Calculated properties

PET-OMat-S (machine-learned potential) gives Sr incorporated on the Zr sublattice (Sr_Zr) in Zr2Si (No. 140) (1 in 16) a substitution energy of 2.93 eV.

DFT-PBEsol predicts that Cr incorporated on the Nb sublattice (Cr_Nb) in Pt2Nb (No. 71) (1 in 9) has a substitution energy of 1.56 eV.

DFT-PBEsol predicts that Cd substituting for Al in Zr6AlC4 (P21/m) (1 in 4) has a substitution energy of 0.85 eV.

DFT-PBEsol predicts that Ag substituting for Bi in USbBi (P4/nmm) (1 in 8) has a substitution energy of 0.54 eV.

DFT (LDA) predicts that Ga incorporated on the Al sublattice (Ga_Al) (site 6 of 6) in Al8P7As (No. 38) (1 in 16) (remark: doubtful: it includes the strain energy of another functional's geometry) has a substitution energy of 0.44 eV.

DFT-PBEsol predicts that Pt incorporated on the Cu sublattice (Pt_Cu) (next to 5 In and 9 Ni) in In4Cu3Ni5 (No. 156) (1 in 9) has a substitution energy of -0.51 eV.

SevenNet-l3i5 (machine-learned potential) predicts that As incorporated on the Te sublattice (As_Te) (site 2 of 2) in Al2CaTe4 (No. 66) (1 in 16) has a substitution energy of 0.75 eV.

rVV10 predicts that Ti incorporated on the Ge sublattice (Ti_Ge) in GeBi4Te7 (No. 164) (1 in 4) has a substitution energy of -0.25 eV.

DFT-HSE06 gives a substitutional Mg impurity (Mg_Au) in Au (No. 225) (1 in 27) (remark: doubtful) a substitution energy of -1.49 eV.

r²SCAN+SOC gives Ba incorporated on the Sr sublattice (Ba_Sr) (site 1 of 2) in Sr8Sb5Te (No. 82) (1 in 16) (remark: doubtful: it includes the strain energy of another functional's geometry) a substitution energy of 0.00 eV.

DFT-HSE06 gives Li substituting for Ag in Mg4La5Ag (P4/mmm) (1 in 4) a substitution energy of 0.68 eV.

r²SCAN+rVV10 gives Cu incorporated on the Pd sublattice (Cu_Pd) in AlPd (No. 198) (1 in 16) (remark: doubtful) a substitution energy of 1.16 eV.

DFT-PBEsol predicts that Pt incorporated on the Pd sublattice (Pt_Pd) (site 6 of 7) in Pd13B2 (No. 2) (1 in 26) has a substitution energy of 0.02 eV.

DFT-r2SCAN gives Hf substituting for Y in YCoSi (P4/nmm) (1 in 8) a substitution energy of 0.31 eV.

DFT-r2SCAN gives Ir incorporated on the Rh sublattice (Ir_Rh) (site 3 of 3) in Rh3La (No. 12) (1 in 27) a substitution energy of -0.13 eV.

DFT-r2SCAN predicts that Zn incorporated on the In sublattice (Zn_In) (site 2 of 2) in In2IrBa (No. 160) (1 in 16) has a substitution energy of 0.39 eV.

PET-OMat-S (machine-learned potential) predicts that Ru substituting for Zr in reidite (ZrSiO4) (I41/a) (1 in 4) has a substitution energy of 10.05 eV.

GAM gives Ca incorporated on the Nb sublattice (Ca_Nb) in ferroelectric NbLiO3 (No. 161) (1 in 8) a substitution energy of 6.43 eV.

r²SCAN+D4 predicts that Se incorporated on the Te sublattice (Se_Te) (3-fold site) in BiTeO4 (No. 1) (1 in 8) has a substitution energy of 1.18 eV.

WC gives Fe substituting for In in wurtzite InN (P63mc) (1 in 18) (remark: doubtful: it includes the strain energy of another functional's geometry) a substitution energy of 0.78 eV.

r²SCAN+SOC predicts that In incorporated on the Pd sublattice (In_Pd) (next to 8 Pd and 4 Sc) in Pd6ScLa (No. 123) (1 in 24) (remark: doubtful: it includes the strain energy of another functional's geometry) has a substitution energy of -0.87 eV.

rev-vdW-DF2 gives W incorporated on the Zr sublattice (W_Zr) in InZrSeS (No. 160) (1 in 7) (remark: doubtful: it includes the strain energy of another functional's geometry) a substitution energy of 3.44 eV.

DFT-r2SCAN predicts that P incorporated on the Se sublattice (P_Se) (next to 1 Ba, 3 Sn and 2 Sr) in Sn2SrBaSe4 (No. 10) (1 in 16) (remark: doubtful: it includes the strain energy of another functional's geometry) has a substitution energy of 2.05 eV.

PET-OMat-S (machine-learned potential) predicts that Li substituting for Si in TiSi2 (P3212) (1 in 18) has a substitution energy of 1.21 eV.

DFT-HSE06 gives Pb incorporated on the Sn sublattice (Pb_Sn) in Sn2Ag (No. 139) (1 in 18) a substitution energy of -0.09 eV.

DFT-r2SCAN gives Co incorporated on the vanadium sublattice (Co_V) in A15 PtV3 (1 in 24) a substitution energy of 0.78 eV.

DFT-r2SCAN predicts that Hg incorporated on the Zn sublattice (Hg_Zn) in ZnMg5 (No. 155) (1 in 8) has a substitution energy of -0.53 eV.

MACE-MPA-0 (machine-learned potential) predicts that S incorporated on the O sublattice (S_O) (site 1 of 6) in Zr3Y4O12 (No. 2) (1 in 24) has a substitution energy of 3.64 eV.

SevenNet-0 (machine-learned potential) gives S incorporated on the O sublattice (S_O) in La2CaO4 (No. 227) (1 in 32) a substitution energy of 2.26 eV.

mBEEF predicts that Ge incorporated on the Al sublattice (Ge_Al) in AlLa3BeS7 (No. 173) (1 in 4) (remark: doubtful: it includes the strain energy of another functional's geometry) has a substitution energy of 3.15 eV.

PET-OMAD-S (machine-learned potential) predicts that Al substituting for Zn (site 2 of 2) in ZrPd5Zn4 (P4/mmm) (1 in 16) has a substitution energy of -0.70 eV.

DFT-PBEsol predicts that Cl incorporated on the F sublattice (Cl_F) in ZnPdF4 (No. 82) (1 in 16) has a substitution energy of 1.24 eV.